1. adsorbed SiH₄ on α-quartz SiO₂(0001) carrying 9.7 F per square nanometre, coverage 0.70 × 10¹⁴ cm⁻², molecular state: CCSD(T)-corrected RPA+rSE//r²SCAN+rVV10 (remark: not checked against measurements) adsorption energy (negative if bound) -0.14 eV
2. CoCp2 adsorbed on fluorinated monoclinic HfO2(001), with 7.6 bridging F per nm², coverage 0.95 × 10¹⁴ cm⁻², molecular state: RPBE-D3//r²SCAN+rVV10 (remark: not checked against measurements; one of several forms of this termination; the surface is metastable, as it has a lower form) adsorption energy (negative if bound) -0.84 eV
3. fluorinated α-Al₂O₃(0001) (15.3 bridging F/nm²) with adsorbed HfCl₄, coverage 0.73 × 10¹⁴ cm⁻², molecular state: RPA+rSE@PBEsol//r²SCAN+rVV10 (remark: not checked against measurements) adsorption energy (negative if bound) -0.31 eV
4. H₂O adsorbed on the clean, buckled-dimer Si(100)-p(2×2) surface, coverage 0.85 × 10¹⁴ cm⁻², molecular state: r²SCAN+rVV10 in VASP (remark: this method missed its lab check) adsorption energy (negative if bound) -0.95 eV